[PBE] TaW (Cmmm, No. 65) (remark: doubtful: it includes the strain energy of another functional's geometry): formation enthalpy = -0.05 eV per atom
[PBEsol+D3(BJ)] BiSbSe3 (100) surface (Pnma, No. 62), 11.6 Å film: computed smallest direct gap = 1.030 eV
[MACE-MPA-0+D3(BJ) (machine-learned potential)] In4Se3S (R3m): average volume per atom = 29.4 A^3/atom
[HSE06+D3(BJ)] HfTi3O8 (Cm), N substituting for O (site 2 of 8), 4.17% N: computed HOMO-LUMO gap = 2.220 eV, total magnetic moment per cell = 1 Bohr magnetons, largest atomic spin magnetic moment = 0.569 Bohr magnetons
[MACE-MPA-0+D3(BJ) (machine-learned potential)] GaLuIn2O6 (R3, No. 146): Debye characteristic temperature from elastic data = 435.2 K
[revPBE] AlTaCSi (11-20) surface (R3m, No. 160), 4.6 Å film: electron work function = 3.95 eV
[PET-MAD-S 1.6 (machine-learned potential)] Hf2TaC3 (P-3m1, No. 164), neutral vacancy on the carbon sublattice (next to 6 Hf), 24-atom cell, from the pure elements: energy of formation = 1.79 eV
[mBJ] MoWO6 (P4mm), neutral Mo-on-W antisite, 32-atom cell: computed maximum gap around the Fermi energy = 0.888 eV, computed HOMO-LUMO gap = 0.888 eV
[PBE] SnSi3CGe3 (P3m1), neutral C-on-Si antisite (site 1 of 3), 32-atom cell, from the pure elements (remark: doubtful: it includes the strain energy of another functional's geometry): energy of formation = 1.62 eV
[PBEsol] V2SiN2S2 (P-6m2, No. 187), selenium replacing nitrogen (3-fold site), under -2.4% of biaxial strain in the (0001) plane (on the ordered crystal's own axes), 1 in 8 (remark: doubtful: it includes the strain energy of another functional's geometry): substitution energy = 8.03 eV
[PET-MAD-S 1.6 (machine-learned potential)] chalcopyrite CuInSe2 (I-42d), (110) surface, 8.2 Å film: γ_surf = 0.42 J m⁻²
[r2SCAN+D3(BJ)] CsKHCl (P4mm, No. 99), sulfur replacing chlorine, 1 in 8: computed maximum gap around the Fermi energy = 3.730 eV, computed HOMO-LUMO gap = 0.000 eV